Computed values

harmonic transition-state theory on RPBE//rev-vdW-DF2 predicts that the reaction Ru(dmpd)* → Ru* + dmpd* on Ru(0001) (dmpd: 2,4-dimethylpentadienyl) (remark: the barrier may be too low, as DFT didn't follow the whole path) has a log10 of the forward rate constant in s⁻¹ (200 °C) of 0.2, a log10 of the forward rate constant in s⁻¹ (300 °C) of 2.2, a log10 of the forward rate constant in s⁻¹ (400 °C) of 3.7 and a log10 of the backward rate constant in s⁻¹ (300 °C, per site at unit coverages) of 2.4.

RPBE//rev-vdW-DF2 predicts that the transformation of surface-bound Ta(NH)F2 into surface-bound Ta(HF)NF on the nitrogen-terminated (10-11) face of epsilon-TaN (remark: this method puts whole depositions too far uphill) has a reaction energy (each species adsorbed separately) of 1.73 eV.

r²SCAN+rVV10 gives the reaction Si-CH3 + H2O → Si-OH + CH4 of one molecule with one Si-CH3 bond in methyl-terminated OSG (SiCOH) with Me/Si = 1.0 (Si22C22O33H66 cell) (at one 1.83 Å bond picked for a low product, with the attacked Si bonded to 3 O and 1 C, and the leaving C to 3 H and 1 Si at angles of 108°, 111° and 113° to the bond) (remark: this method missed its lab check on reaction energies; the glass is a bond-switching model) a reaction energy (from the free gas and the empty glass, with the by-product removed to the gas, negative if favourable) of -1.42 eV.

r²SCAN+rVV10 predicts that a Pca2_1 HfO2 (001) slab in vacuum (6 cation layers) (polar axis c, 1×2 cell, with 2 × (OH⁻ added on the positive face and H⁺ added on the negative face), doped with 2 Dy for Hf and 1 O vacancy per 52 Å² cell, dopants in the outermost cation layer at the polarization's negative face) (remark: not checked against measurements) has a solution energy (taking up bixbyite Dy2O3 and giving off monoclinic HfO2) of -0.519 eV per Dy.